H/Ge(100)-(2×1) at one H per dimer atom, reaction Ge-H* + SiH4 → Ge-SiH3* + H2, 10 Pa gas pressure, 1.28 nm² cell | transition-state theory on ωB97M-V//r2SCAN+rVV10 (remark: r2SCAN+rVV10 missed its lab check on sticking probabilities; other bonds change too) | log10 of the site-normalized net reaction rate in s⁻¹ at 150 °C, with competing channels neglected: -21.7 | log10 of the site-normalized net reaction rate in s⁻¹ at 250 °C, with competing channels neglected: -17.1 | log10 of the site-normalized net reaction rate in s⁻¹ at 350 °C, with competing channels neglected: -14.0 | log10 of the site-normalized net reaction rate in s⁻¹ at 450 °C, with competing channels neglected: -11.7
6-atom rhodium cluster adsorbed on θ-TaN(0001) whose next N sites are all filled by NH, most stable 3D or vertical isomer | DFT (PBEsol) (remark: an idealized termination) | shortest Rh-Rh distance in the cluster: 2.31 Å | distance to the nearest surface H atom: 2.02 Å | total Bader charge of the cluster: 0.24 e | Hirshfeld net spin population N↑ − N↓ of the cluster: 3.9 μB | E_adh, frozen free-cluster reference (positive = bound): 3.21 eV